compound  system  functional  result
gaseous GaHBr2  name: dibromohydridogallium  ωB97X-D3(BJ)  Ga-H distance 1.544 Å; Ga-Br distance (center to ligand) 2.264 Å; Br-Ga-Br angle 116 degrees; Br-Ga-H angle 122 degrees
gaseous GaH(OMe)2  name: hydridodimethoxogallium  ωB97X-D3(BJ)  Ga-H distance (center to ligand) 1.544 Å; shortest Ga-O distance (center to ligand) 1.770 Å; longest Ga-O distance (center to ligand) 1.782 Å; smallest H-Ga-O angle 123 degrees; largest H-Ga-O angle 124 degrees; O-Ga-O angle 114 degrees
gaseous GaH2(OtBu)  -  PBE0-D3(BJ)  Ga-H distance (centre to ligand) 1.541 Å; Ga-O distance (centre to ligand) 1.776 Å; intrinsic atomic orbital charge on the central Ga 0.72 e; Bader charge on the central Ga 1.39 e
gaseous GaH3(NCMe)⁻  doublet, anion of: (acetonitrile)trihydridogallium  ωB97X-D3(BJ)  Ga-H distance (center to ligand) 1.609 Å; Ga-N distance 1.985 Å; smallest H-Ga-H angle 112 degrees; largest H-Ga-H angle 113 degrees; smallest H-Ga-N angle 105 degrees; largest H-Ga-N angle 108 degrees